DFT results

| Formula | Space group | System | Functional | Remark | Result |
|---|---|---|---|---|---|
| zinc metasilicate | Ibam, No. 72 | Cu_{Si}, 1 in every 8 substituted | GGA-PBEsol | - | avg. dopant–NN distance (4 neighbors) 1.800 Å; change in average atomic volume -6.030 % |
| stannite copper cadmium tin sulfide | I4̄2m, No. 121 | Si_{S}, 1 in every 16 substituted | r2SCAN meta-GGA | doubtful: the k-mesh, or the interpolation on it, may be too coarse | avg. dopant–NN distance (4 neighbors) 2.426 Å |
| silica | P6₃22, No. 182 | Re_{Si}, 1 in every 12 substituted | r2SCAN meta-GGA | doubtful: the cell's symmetry or starting geometry may have kept it from a lower structure | avg. dopant–NN distance (4 neighbors) 1.895 Å |
| Cd₆S₄SeTe | P1, No. 1 | Ga_{Cd} (next to 3 S and 1 Se), 1 in every 24 substituted | r2SCAN meta-GGA | doubtful: the k-mesh, or the interpolation on it, may be too coarse | avg. dopant–NN distance (4 neighbors) 2.423 Å |
| ferrous pyrophosphate | C2/m, No. 12 | Si_{P}, 1 in every 6 substituted | r2SCAN meta-GGA | - | avg. dopant–NN distance (4 neighbors) 1.625 Å |
| kesterite copper zinc germanium sulfide | I4̄, No. 82 | Se_{Cu} (site 2 of 2), 1 in every 8 substituted | r2SCAN meta-GGA | doubtful: a label or description may not fit the structure that was computed | avg. dopant–NN distance (4 neighbors) 2.479 Å |
| ZnCd₅S₅Te | Cm, No. 8 | In_{Cd} (site 2 of 5), 6.67% In doping | r2SCAN meta-GGA | doubtful: the k-mesh, or the interpolation on it, may be too coarse | avg. dopant–NN distance (4 neighbors) 2.660 Å |
| rhombohedral aluminum carbide | - | Ir_{Al} (4-fold site), 1 in every 36 substituted | HSE06 hybrid DFT | doubtful: a label or description may not fit the structure that was computed | avg. dopant–NN distance (4 neighbors) 2.121 Å |
| α-molybdenum trioxide | - | Ag_{Mo}, 25% Ag doping | r2SCAN+rVV10 | - | avg. dopant–NN distance (4 neighbors) 1.979 Å; change in average atomic volume 3.720 % |
| SiC₂N₄ | Pn3̄m, No. 224 | Ag_{Si}, 1 in every 4 substituted | GGA-PBEsol | - | avg. dopant–NN distance (4 neighbors) 2.013 Å; change in average atomic volume -13.15 % |
| HgAg₂GeTe₄ | I4̄, No. 82 | Co_{Ag} (site 1 of 2), 1 in every 8 substituted | r2SCAN meta-GGA | doubtful: the run may have ended in a false, metastable or unconverged electronic or spin state | avg. dopant–NN distance (4 neighbors) 2.570 Å |
| AlIn₂Te₄ | I4̄2m, No. 121 | Zn_{In}, 1 in every 8 substituted | GGA-PBEsol | - | avg. dopant–NN distance (4 neighbors) 2.646 Å; change in average atomic volume 0.119 % |
| MnCuNaSe₂ | Cm, No. 8 | Br_{Se} (next to 1 Cu and 3 Mn), 1 in every 12 substituted | r2SCAN meta-GGA | doubtful: the result may have an error that comes from the set-up or the analysis | avg. dopant–NN distance (4 neighbors) 2.864 Å |
| Ag2V4O11 | P-1 | Ta substituting for V (site 2 of 2), 1 in 8 | HSE06 hybrid DFT | - | avg. dopant–NN distance (4 neighbors) 1.916 Å |
| Sn₆SiO₈ | F4̄3m, No. 216 | vanadium substituting for Si, 1 in every 4 substituted | r2SCAN meta-GGA | doubtful: a missing or small moment may come from starting with too little spin, or none | avg. dopant–NN distance (4 neighbors) 1.744 Å |
| Ag₄TeO₄S | P2₁3, No. 198 | Br_{S}, 1 in every 4 substituted | r2SCAN meta-GGA | - | avg. dopant–NN distance (4 neighbors) 1.795 Å; change in average atomic volume 0.222 % |
| Cd₃PbSSe₃ | Pmm2, No. 25 | Sb_{Pb}, 1 in every 4 substituted | r2SCAN meta-GGA | - | avg. dopant–NN distance (4 neighbors) 2.989 Å; change in average atomic volume -2.733 % |
| Cu₃SbS₄ | Pmn2₁, No. 31 | Br_{S} (site 2 of 3), 1 in every 16 substituted | r2SCAN meta-GGA | doubtful: a label or description may not fit the structure that was computed | avg. dopant–NN distance (4 neighbors) 2.659 Å |
| ZrMo2O8 | P-3m1 | Pd substituting for Mo, 25% Pd | HSE06+D3 | - | avg. dopant–NN distance (4 neighbors) 1.783 Å |
| aluminum tetraoxycarbide | Cmc2₁, No. 36 | Li_{Al} (site 2 of 3), 1 in every 24 substituted | HSE06 hybrid DFT | doubtful: a label or description may not fit the structure that was computed | avg. dopant–NN distance (4 neighbors) 2.054 Å |
| Cs3IrO4 | I4/mmm | Ru substituting for Ir, 1 in 4 | r2SCAN meta-GGA | doubtful: the run may have ended in a false, metastable or unconverged electronic or spin state | avg. dopant–NN distance (4 neighbors) 1.836 Å |
| silver thiophosphate | Pmn2₁, No. 31 | Bi_{Ag} (site 1 of 2), 1 in every 12 substituted | r2SCAN meta-GGA | - | avg. dopant–NN distance (4 neighbors) 2.772 Å; change in average atomic volume 2.015 % |
| Gd2O3 | Ia-3 | P substituting for O, 1 in 24 | GGA-PBEsol | doubtful: a label or description may not fit the structure that was computed | avg. dopant–NN distance (4 neighbors) 2.566 Å |
| dugganite-type Mn₃Pb₃P₂TeO₁₄ | - | N_{P}, 1 in every 4 substituted | HSE06 hybrid DFT | not the ground state | avg. dopant–NN distance (4 neighbors) 1.374 Å; change in average atomic volume -1.736 % |
| GeS2 | Fdd2 | Ir substituting for Ge (site 1 of 2), 8.33% Ir | HSE06 hybrid DFT | - | avg. dopant–NN distance (4 neighbors) 2.278 Å; change in average atomic volume 1.806 % |
| ordered Cd₀.₆Zn₀.₄S₀.₈Te₀.₂ | C2, No. 5 | In_{Cd} (site 1 of 3), 1 in every 9 substituted | r2SCAN meta-GGA | doubtful: the k-mesh, or the interpolation on it, may be too coarse | avg. dopant–NN distance (4 neighbors) 2.744 Å |
| chalcopyrite copper indium telluride | - | Ga_{Cu}, 1 in every 8 substituted | r2SCAN meta-GGA | - | avg. dopant–NN distance (4 neighbors) 2.742 Å; change in average atomic volume 2.854 % |
| zinc-blende CdSe | F-43m | Sc substituting for Cd, 1 in 16 | r2SCAN meta-GGA | doubtful: a missing or small moment may come from starting with too little spin, or none | avg. dopant–NN distance (4 neighbors) 2.591 Å |
| chalcopyrite silver indium telluride | - | Cd_{In}, 1 in every 8 substituted | r2SCAN meta-GGA | - | avg. dopant–NN distance (4 neighbors) 2.825 Å; change in average atomic volume -0.510 % |
| hexagonal-diamond germanium | - | Li_{Ge}, 2.08% Li doping | r2SCAN meta-GGA | doubtful: the k-mesh, or the interpolation on it, may be too coarse | avg. dopant–NN distance (4 neighbors) 2.438 Å |
| MnCs₂F₅ | P4/mmm, No. 123 | Co_{Mn}, 1 in every 4 substituted | r2SCAN meta-GGA | not the ground state; doubtful: the run may have ended in a false, metastable or unconverged electronic or spin state | avg. dopant–NN distance (4 neighbors) 1.948 Å |
| cinnabar-type cadmium telluride | - | As_{Cd}, 1 in every 12 substituted | GGA-PBEsol | - | avg. dopant–NN distance (4 neighbors) 2.819 Å; change in average atomic volume -10.18 % |